Calculated properties

[hybrid DFT (HSE06)] Ra2HfWO6 (I4/mmm): magnetization M = 0.00 μ_B/atom